binary-encounter-Bethe (BEB) theory on Hartree-Fock orbitals with an ωB97M-V threshold run on gaseous CH3CO, name: acetyl radical (remark: not checked against measurements) finished: electron-impact ionization rate coefficient (Maxwellian electrons, kT = 2 eV) = 1.4e-16 m³/s, electron-impact ionization rate coefficient (Maxwellian electrons, kT = 3 eV) = 9.1e-16 m³/s, electron-impact ionization rate coefficient (Maxwellian electrons, kT = 5 eV) = 5.7e-15 m³/s, electron-impact ionization rate coefficient (Maxwellian electrons, kT = 10 eV) = 3.3e-14 m³/s
binary-encounter-Bethe (BEB) theory on Hartree-Fock orbitals with an ωB97M-V threshold run on gaseous Zr(O)H, name: hydridooxozirconium (remark: not checked against measurements; Hartree-Fock's electronic state may differ from DFT's) finished: electron-impact ionization rate coefficient (Maxwellian electrons, kT = 2 eV) = 7.5e-16 m³/s, electron-impact ionization rate coefficient (Maxwellian electrons, kT = 3 eV) = 3.7e-15 m³/s, electron-impact ionization rate coefficient (Maxwellian electrons, kT = 5 eV) = 1.7e-14 m³/s, electron-impact ionization rate coefficient (Maxwellian electrons, kT = 10 eV) = 6.4e-14 m³/s
binary-encounter-Bethe (BEB) theory on Hartree-Fock orbitals with an ωB97M-V threshold run on gaseous GaF3(thf), name: trifluoro(tetrahydrofuran)gallium (remark: not checked against measurements) finished: electron-impact ionization rate coefficient (Maxwellian electrons, kT = 2 eV) = 6.7e-17 m³/s, electron-impact ionization rate coefficient (Maxwellian electrons, kT = 3 eV) = 9.3e-16 m³/s, electron-impact ionization rate coefficient (Maxwellian electrons, kT = 5 eV) = 9.5e-15 m³/s, electron-impact ionization rate coefficient (Maxwellian electrons, kT = 10 eV) = 7e-14 m³/s
binary-encounter-Bethe (BEB) theory on Hartree-Fock orbitals with an ωB97M-V threshold run on gaseous CH2=C=O, name: ketene (remark: not checked against measurements) finished: electron-impact ionization rate coefficient (Maxwellian electrons, kT = 2 eV) = 1.3e-16 m³/s, electron-impact ionization rate coefficient (Maxwellian electrons, kT = 3 eV) = 9.5e-16 m³/s, electron-impact ionization rate coefficient (Maxwellian electrons, kT = 5 eV) = 5.9e-15 m³/s, electron-impact ionization rate coefficient (Maxwellian electrons, kT = 10 eV) = 3.1e-14 m³/s